First-principles data

Q: What does r2SCAN+rVV10 give for the (110) surface of CuAuInGaSe4 (I-4)?
A: The surface energy γ is 0.41 J/m2.

Q: What does r2SCAN give for the Mn1 Ta2 V3(01-12) surface (R-3m) (spin-restricted)?
A: The surface energy γ is 3.48 J/m2.